Al5Ag4Cu4Ni2 (#139); r²SCAN; bulk modulus: 134 GPa
LuBaHO2 (#123); r²SCAN; density: 7.42 g/cm³; energy above competing phases: 55 meV/atom; cohesive energy: 5.52 eV/atom
Ru2Sc3BaGe (#129); r²SCAN; mean surface energy of the equilibrium shape: 0.54 J/m²; share of the equilibrium shape on its main form of face: 73 %; flatness of the equilibrium shape: 5.11; elongation of the equilibrium shape: 1; sphericity of the equilibrium shape: 0.61; formation energy of a 5 nm particle: -0.539 eV per atom
Cs2BeI4 (P21/m), wavelength: 170, thickness: 100, diameter: 30, bias: 2, gap: G0W0, bands: semilocal; a photodiode's simulation (drift-diffusion, with G0W0's gap and AMSET on r²SCAN's bands); photodiode bandwidth: 8.82 GHz; quantum efficiency at 170 nm: 100 %; bandwidth-efficiency product: 8.79 GHz; saturation current density: 17809.5 A/cm²
CdV2O6H2 (#62), ion: Cu, by: interstitial, directions: 1; a learned potential (on structures that it relaxed and DFT didn't); migration barrier for interstitial Cu along the easiest path, by a learned potential: 0.85 eV
(100)-oriented AlMgTbTe4 surface (#62); r²SCAN+rVV10 (remark: perhaps lowered by a distortion); surface energy: 0.62 J/m2
ordered Na0.2Li0.8Mg0.8Zn1.2AlTe4 (#82); r²SCAN; electronic permittivity by r2SCAN: 6.03
AlRuFeNb (#216); r²SCAN; volume: 13.7 Å³/atom